Simulation summary

When the (11-20) face of InBP2 (P3m1) (7.2 Å film) is calculated with PET-OMat-S (machine-learned potential), the E_surf is 0.08 J m-2.

When the (001) face of TiIrSi2 (P21/m) (18.1 Å film) is calculated with r2SCAN+rVV10 (remark: doubtful: it includes the strain energy of another functional's geometry), the E_surf is 2.15 J m-2.